[DFT-PBEsol] (010) Zn₂HfTiN₄ surface (Pc): surface energy per unit area = 1.4 J m⁻²
[r2SCAN+rVV10] (001) HgZnGeS₄ surface (I-4): surface energy per unit area = 0.5 J m⁻²
[r2SCAN+rVV10] (001) Cs₂Ge₂Te₅ surface (C2/c): surface energy per unit area = 0.2 J m⁻²
[DFT (r2SCAN)] (111) ZnAlGeN₃ surface (C222) (remark: may be polar): surface energy per unit area = 2.5 J m⁻²
[DFT-PBEsol] Tc4GeSi (P4/mmm), (001) surface: surface energy per unit area = 1.9 J m⁻²
[DFT (r2SCAN)] (10-1) BaLaY₃Si₃O₁₃ surface (P2₁) (remark: perhaps lowered by a distortion): surface energy per unit area = 1.1 J m⁻²
[DFT (r2SCAN)] Pd5TlAs (P4/mmm), (101) surface: surface energy per unit area = 1.3 J m⁻²
[DFT-PBEsol] (100) Fe₇Ga₄Al₂₀ surface (Pm-3), nonmagnetic calculation (remark: may be polar): surface energy per unit area = 1.7 J m⁻²
[DFT (r2SCAN)] hafnium sesquioxide (Hf₂O₃) (P-4m2), (101) face: surface energy per unit area = 1.6 J m⁻²
[r2SCAN+rVV10] (001) stannite silver zinc tin sulfide surface (remark: may be polar): surface energy per unit area = 1.3 J m⁻²
[r2SCAN+U+rVV10] (110) RbMnZrF₇ surface (Cmcm): surface energy per unit area = 0.5 J m⁻²
[r2SCAN+rVV10] (10-13) ordered Ga₀.₅Al₀.₅As surface (P3m1): surface energy per unit area = 1.0 J m⁻²
[DFT (r2SCAN)] (001) Hf₃CoRh₂Bi₃ surface (I-4m2), nonmagnetic calculation (remark: may be polar): surface energy per unit area = 1.6 J m⁻²
[DFT (r2SCAN)] (110) HgVO₃ surface (P-1): surface energy per unit area = 0.4 J m⁻²
[DFT (r2SCAN)] (100) Zn₃AlPS₃ surface (Amm2): surface energy per unit area = 0.8 J m⁻²
[DFT (r2SCAN)] (001) HfAl₂Ge surface (I4/mmm): surface energy per unit area = 1.3 J m⁻²
[DFT (r2SCAN)] (123) BeZnSnGeAs₄ surface (I-4) (remark: may be polar): surface energy per unit area = 0.9 J m⁻²
[r2SCAN+rVV10] (001) CsRbCdSnTe₄ surface (Fdd2): surface energy per unit area = 0.2 J m⁻²
[DFT (r2SCAN)] (010) K₅Sr₂O₂ surface (Cmcm): surface energy per unit area = 0.1 J m⁻²
[DFT (r2SCAN)] Fe3Ni (Pm-3n), (310) surface: surface energy per unit area = 2.4 J m⁻²
[r2SCAN+rVV10] (011) Rb₂SnCl₂F₂ surface (Pnma): surface energy per unit area = 0.3 J m⁻²
[DFT (r2SCAN)] (01-13) Sc₂PdB₃C₃Bi surface (P3): surface energy per unit area = 1.5 J m⁻²
[DFT (r2SCAN)] (113) TiWIr₂Pt₂Zn₂ surface (P-4m2): surface energy per unit area = 2.1 J m⁻²
[DFT (r2SCAN)] (10-12) Co₃Ru surface (P-6m2): surface energy per unit area = 2.4 J m⁻²